DFT results

Calculations on Cd2HgZnS4 (P1) with GGA-PBEsol yield a me* of 0.10 mₑ.
Calculations on ZnBiSbO (#129) with MACE-MPA-0 (machine-learned potential) yield an atomic volume of 20 A^3/atom.
With r²SCAN, we obtain for PtCr7 (#139) (remark: doubtful) a magnetization M of 0.5 μ_B/atom.
Calculations on KCl2 (#225) with vdW-DF3-opt2 (remark: doubtful: it includes the strain energy of another functional's geometry) yield an energy difference ΔE with respect to the C2/m phase of 324.7 meV/atom.